First-principles data

| Compound | Space group | Method | Result |
|---|---|---|---|
| TiV2B6 | R-3m | PET-OMAD-S (machine-learned potential) | bulk modulus 252 GPa |
| Al4P3As | R3m | DFT (r2SCAN) | calculated band gap 1.64 eV |